Relaxed structures from a DFT study of one impact of a neutral 50 eV Ar atom on α-quartz SiO2(0001) with 9.7 geminal silanols per nm², after 6.3 exchanges per nm² of OH for F; incident along the normal, aimed at a point 0.1 Å from the highest Si atom, on a line that passes 1.10 Å from F 0.1 Å above the top and 1.50 Å from O 0.4 Å below the top

They can include metastable forms, forms that only their symmetry keeps from distorting, and reference structures, such as a clean host or a free molecule. Many lattices were held, and may come from another functional. Learned potentials proposed many of the starting structures, and made any amorphous part.

A slab after an impact (9 F, 19 H, 75 O and 35 Si atoms), relaxed in r2SCAN with the first 49 atoms held:
138
Lattice="6.4392 11.153 0 -12.8783 0 0 0 0 23.5" pbc="T T F"
O -7.98 0.035 2
H 0.004 0.703 2.009
O 0.299 1.628 2
H -4.596 2.296 2.009
O -4.301 3.221 2
H -9.195 3.89 2.009
O -8.9 4.815 2
H -0.916 5.483 2.009
O -0.621 6.408 2
H -5.515 7.076 2.009
O -5.221 8.001 2
H 2.764 8.669 2.009
O 3.058 9.595 2
H -1.836 10.263 2.009
H -6.244 0.006 2.192
H -10.844 1.599 2.192
H -2.565 3.192 2.192
H -7.164 4.786 2.192
H 1.115 6.379 2.192
H -3.485 7.972 2.192
H 4.794 9.565 2.192
O -5.337 0.274 2.441
O -9.937 1.867 2.441
O -1.658 3.46 2.441
O -6.257 5.053 2.441
O 2.022 6.647 2.441
O -2.578 8.24 2.441
O -7.177 9.833 2.441
Si -8.772 0.968 3.098
Si -0.493 2.562 3.098
Si -5.092 4.155 3.098
Si 3.187 5.748 3.098
Si -1.413 7.341 3.098
Si -6.012 8.935 3.098
Si 2.267 10.528 3.098
O -3.202 0.513 3.697
O -7.801 2.107 3.697
O 0.478 3.7 3.697
O -4.122 5.293 3.697
O -8.721 6.887 3.697
O -0.442 8.48 3.697
O -5.042 10.073 3.697
O -0.869 1.538 4.291
O -5.468 3.131 4.291
O -10.068 4.724 4.291
O -1.789 6.317 4.291
O -6.388 7.911 4.291
O 1.891 9.504 4.291
O -2.709 11.097 4.291
Si -6.678 2.247 4.85
Si -2.152 0.749 4.917
Si 1.558 3.891 4.895
Si -3.014 5.481 4.87
Si -7.651 7.097 4.893
Si 0.663 8.643 4.89
Si -3.99 10.292 4.899
O -6.395 0.71 5.2
O -2.377 4.085 5.372
O -7.165 5.598 5.368
O -10.812 2.477 5.521
O 1.193 7.243 5.466
O -3.476 8.889 5.521
O 4.716 10.51 5.614
O -4.822 11.113 6.014
O -2.908 1.634 6.053
O 0.837 4.706 6.073
O -3.664 6.309 6.094
O -8.269 7.947 6.135
O 0.038 9.459 6.175
O -7.005 2.999 6.44
Si -0.34 10.972 6.508
Si -2.821 3.145 6.61
Si -11.319 1.435 6.671
Si -7.44 4.803 6.75
Si 0.92 6.196 6.693
Si -3.685 7.803 6.711
Si 4.622 9.431 6.826
O -1.875 11.094 7.033
O -4.263 3.724 7.05
O 0.119 1.85 7.246
O -8.895 4.899 7.271
O -0.557 6.477 7.285
O -5.113 7.947 7.423
O -5.935 0.691 7.614
O -6.275 5.202 7.794
O 2.058 6.308 7.795
O -2.555 7.999 7.849
O -6.987 9.618 7.807
O 3.331 9.672 7.782
O -1.902 3.256 7.92
O -10.363 1.341 7.966
Si -6.569 2.11 8.034
Si -5.009 4.362 8.338
Si -8.963 0.694 8.351
Si -1.302 7.206 8.51
Si -0.583 2.538 8.552
Si -5.896 8.733 8.594
O -7.964 1.903 8.755
Si 3.016 5.369 8.773
O -5.657 3.003 8.986
F -9.856 3.762 9.019
O -0.331 8.305 9.185
O 0.28 3.668 9.273
O -4.053 0.379 9.447
O -4.151 5.204 9.369
O -8.64 6.273 9.386
O -4.906 9.724 9.404
Si 3.059 10.051 9.351
O -1.032 1.368 9.556
O -1.747 6.099 9.594
O -2.583 10.848 9.598
O -6.487 7.697 9.656
H -4.818 0.449 10.041
O 2.103 8.915 10.006
O 1.966 5.525 10.126
O 4.439 10.146 10.204
H -2.995 2.999 10.325
Si -3.62 9.876 10.345
Si -2.856 5.23 10.37
Si -7.474 6.658 10.382
Si 0.56 8.786 10.433
Si 0.976 4.355 10.595
F -2.908 8.484 10.598
Si -1.319 0.354 10.779
O -2.48 3.698 10.761
F -6.635 5.376 10.788
F 0.062 10.269 10.784
F 1.647 3.147 11.379
F -6.369 11.089 11.392
O -0.128 5.005 11.601
F -3.251 5.968 11.705
H 0.071 5.953 11.748
F -7.971 7.295 11.734
O 0.357 7.863 11.756
F -3.903 10.423 11.781
O -2.26 1.011 11.917
H -2.102 1.946 12.132
H -0.409 8.097 12.306
